crystal  symmetry  case  theory  result
Zr<sub>4</sub>SiC<sub>3</sub>  P6<sub>3</sub>/mmc, No. 194  -  r2SCAN  formation energy per atom -0.94 eV/atom
wurtz-stannite Ag<sub>2</sub>CdGeS<sub>4</sub>  -  -  r2SCANh  formation energy per atom -0.48 eV/atom
Co<sub>3</sub>RuPd<sub>2</sub>(0 0 1) slab  P2<sub>1</sub>/m, No. 11  -  r2SCAN  r2SCAN molecular adsorption energy of H<sub>2</sub>O -0.32 eV
Cm<sub>3</sub>TaO<sub>7</sub>  Cmcm, No. 63  -  HSE06  computed energy band gap 4.43 eV
Ba<sub>2</sub>AgSbTe  P6<sub>3</sub>/mmc, No. 194  -  r2SCAN+rVV10  magnetic moment 0.00 μB per atom
Sr7Co16PdO32  Pm  -  r2SCAN+U  volume per atom 11.0 Å³ per atom
AgCuZnSiS<sub>4</sub>(1 1 0) slab  I-4, No. 82  slab: large  the study of adsorption in HSE06 (starting from r2SCAN's structures)  ΔE<sub>ads</sub>(CO) at the HSE06 level -0.37 eV
PtCuZnGa  F-43m, No. 216  -  r2SCAN+rVV10  formation energy per atom -0.38 eV/atom
CsNaLiAlO<sub>3</sub>  Cc, No. 9  F replacing O (FO)  the study of a defect in HSE06 (on r2SCAN's structures)  HSE06 dopant donor ionization energy E<sub>C</sub> − E<sub>D</sub> 0.08 eV; ionisation energy of the defect's deepest level with respect to the nearer band edge (HSE06) 0.08 eV
rubidium lead bromide  Cmcm, No. 63  -  r2SCAN+rVV10  mass density 5.00 g/cm³; ΔE vs. competing phases 8 meV atom⁻¹; E<sub>coh</sub> per atom 3.13 eV/atom
Cs<sub>2</sub>ZnInBi<sub>2</sub>  P3m1, No. 156  -  r2SCAN+rVV10  formation energy per atom -0.35 eV/atom
NaCl-type gadolinium monotelluride  -  -  r2SCAN  volume per atom 30.2 Å³ per atom
Mn<sub>4</sub>ZnC<sub>2</sub>  Pnma, No. 62  compare: mixture  BEEF-vdW against the same mixture relaxed again  BEEF-vdW energy relative to the mixture of competing phases 30 meV atom⁻¹
Li2O  Pnma  -  G0W0@r2SCAN  computed G0W0+SOC direct band gap 9.06 eV; smallest vertical gap minus band gap by single-shot GW including spin-orbit effects 0.00 eV
CaCo<sub>7</sub>Si<sub>3</sub>  I4/mmm, No. 139  -  r2SCAN  bulk modulus 148 GPa
InGeSiAs  Cc, No. 9  -  r2SCAN  magnetic moment 0.00 μB per atom
Sr4AcAsSe4  I4/mmm  -  HSE06  computed direct gap E<sub>g</sub>^dir 0.92 eV; computed band gap including spin-orbit coupling 0.68 eV
Na<sub>3</sub>ScGe<sub>2</sub>Se<sub>6</sub>  P312, No. 149  -  r2SCAN+rVV10  formation energy per atom -1.11 eV/atom
Cr2GeO6  P42/mnm  -  r2SCAN  volume per atom 9.4 Å³ per atom
CsAgZrSe<sub>2</sub>S  Cmcm, No. 63  -  r2SCAN  volume per atom 27.4 Å³ per atom
K<sub>3</sub>NaIr<sub>8</sub>Zn<sub>4</sub>Ge<sub>8</sub>  P4mm, No. 99  -  r2SCAN, for its lowest face  surface energy 0.09 J/m2; work function 2.00 eV
UHfC<sub>2</sub>  R-3m, No. 166  -  r2SCAN  magnetic moment 0.00 μB per atom
Na<sub>2</sub>Zn<sub>7</sub>Sn<sub>2</sub>As<sub>8</sub>  P-4m2, No. 115  -  r2SCANh  magnetic moment 0.00 μB per atom
CaPd<sub>2</sub>Sn  P6<sub>3</sub>/mmc, No. 194  -  r2SCAN  mass density 7.47 g/cm³; ΔE vs. competing phases 17 meV atom⁻¹; E<sub>coh</sub> per atom 4.12 eV/atom; D(E<sub>F</sub>) 0.53 per eV per atom
Bi<sub>3</sub>Ga<sub>5</sub>O<sub>12</sub>  R3c, No. 161  -  r2SCAN+rVV10  equilibrium crystal shape (ECS) flatness 1
NaCd<sub>2</sub>AlO<sub>4</sub>  Pmn2<sub>1</sub>, No. 31  -  r2SCAN  mass density 4.96 g/cm³; ΔE vs. competing phases 51 meV atom⁻¹; E<sub>coh</sub> per atom 4.25 eV/atom
Mn<sub>3</sub>Fe<sub>2</sub>Si<sub>3</sub>  P6<sub>3</sub>/mcm, No. 193  -  r2SCAN  maximum on-site magnetic moment 3.21 Bohr magnetons; spontaneous magnetization 1.54 T; abs(P(E<sub>F</sub>)) 21 %; energy advantage of parallel spin alignment over the best alternative arrangement 18 meV per magnetic atom
LaCuSb  P63/mmc  -  r2SCAN  volume per atom 24.9 Å³ per atom
AgAu<sub>6</sub>Sc<sub>7</sub>O<sub>14</sub>  R-3, No. 148  -  r2SCAN  magnetic moment 0.00 μB per atom
Mn<sub>5</sub>GeB<sub>2</sub>(1 0 2) slab  I4/mcm, No. 140  -  r2SCAN  WF 4.35 eV
CrMoO<sub>6</sub>  P2<sub>1</sub>/c, No. 14  -  r2SCAN+rVV10  computed direct gap E<sub>g</sub>^dir 2.48 eV
KLa<sub>5</sub>C<sub>2</sub>Cl<sub>10</sub>  P2<sub>1</sub>/c, No. 14  -  DD-r2SCANH with r2SCAN's spin-orbit coupling  computed energy band gap 3.64 eV